DFT results

At the r2SCAN level, Ni₄SiB [P2₁/m] shows a ⟨ε_2^inter⟩ (λ = 800–2500 nm) of 35.5, an average C_abs/V of a small sphere in water (λ = 700–1350 nm) of 4.7 μm² per μm³ and an average C_abs/V of a small sphere in water (λ = 400–700 nm) of 15.1 μm² per μm³.